1. trigonal Sr₂CaO₃ (P3̄m1), -1.2% biaxial strain in the (0001) plane: rigid-ion Morse (force field) (remark: without LO-TO splitting) highest phonon wavenumber at q = 0 (without LO–TO splitting) 516 cm-1
2. cubic Hf₃ScN₄ (Pm3̄m): PBEsol mean atomic volume 11 Å³/atom